DFT results

ScMgTe₂I in I4̄m2, no. 119; GGA-PBE; minimum optical phonon frequency ω$_{min}$ at the Γ point (imaginary modes negative) -67.52 1/cm
wolframite-type TaScO$_{4}$, under biaxial strain of -4.5% in the (001) plane, other dimensions fixed; GGA-PBEsol; minimum optical phonon frequency ω$_{min}$ at the Γ point (imaginary modes negative) 74.91 1/cm
AuCu3-type Sn$_{3}$Th; r²SCAN; minimum optical phonon frequency ω$_{min}$ at the Γ point (imaginary modes negative) 71.10 1/cm
ordered Sn$_{1.5}$Ge$_{1.5}$N$_{4}$ in R3; PET-OMat-S (machine-learned potential); minimum optical phonon frequency ω$_{min}$ at the Γ point (imaginary modes negative) 91.12 1/cm
HgLi$_{4}$GeO$_{4}$ in C2/m; SevenNet-0 (machine-learned potential); minimum optical phonon frequency ω$_{min}$ at the Γ point (imaginary modes negative) -96.01 1/cm
WPCl, freestanding sheet; GGA-PBE; minimum optical phonon frequency ω$_{min}$ at the Γ point (imaginary modes negative) 207.3 1/cm
BiAsSeTe2 in R3m; LDA; minimum optical phonon frequency ω$_{min}$ at the Γ point (imaginary modes negative) 50.03 1/cm
Cd2ZnCl6, sheet; WC; minimum optical phonon frequency ω$_{min}$ at the Γ point (imaginary modes negative) 42.73 1/cm